A surface Mo atom (bonded to H and 10 Mo; level with the adsorbate-free surface's top heavy atom; one of 2 alike) beside the adsorbed product of the step C5H5* → C5H4* + H* (earlier: Cp is adsorbed alone) on Mo(110) (clean surface) (adsorption density 0.89 nm⁻²) was studied in r²SCAN ΔSCF on r²SCAN+rVV10 geometries (remark: its lab check passed, but had no case like this; the product may have lower forms), where its core-level Mo 3d5/2 binding energy (from the Fermi level, calibrated to one measured line) equals 227.74 eV, its core-level Mo 3d5/2 binding-energy shift (relative to the substrate's own line) equals -0.15 eV, its initial-state part of the Mo 3d5/2 shift (relative to the substrate's own line) equals -0.07 eV and its final-state (screening) part of the Mo 3d5/2 shift (relative to the substrate's own line) equals -0.08 eV.